Mg on the Al site in Al8 As7 Sb1 (F-43m) (an ordered alloy, on the 16e site with 3 As + 1 Sb neighbours at a mean 2.49 Å) was studied in DD-RSH-CAM, where its distance from the Mg atom to its nearest neighbour, As (charge 0) equals 2.53 Å, its displacement of the Mg atom from the lattice site (charge 0) equals 0.12 Å, its distance from the Mg atom to its nearest neighbour, As (charge -1) equals 2.54 Å and its displacement of the Mg atom from the lattice site (charge -1) equals 0.10 Å.